(10$\bar{1}$0)-oriented hexagonal Ti$_{6}$CuTe$_{2}$ surface [P$\bar{6}$2m, no. 189], 12.2 Å film by hybrid DFT (HSE06) -> calculated band gap 0.0 eV
monoclinic CdGeBr$_{4}$ [C2/m, no. 12], two-dimensional structure, 2 layers by hybrid DFT (HSE06) -> calculated band gap 3.5 eV
(001)-oriented orthorhombic SrHN surface [Cmcm, no. 63], 10.8 Å film by hybrid DFT (HSE06) -> calculated band gap 2.2 eV
Ru3Ga2Al, (010) film, about 13 Å thick ({110} on the underlying cubic axes), with Si for the outermost Ga by HISS -> calculated band gap 0.0 eV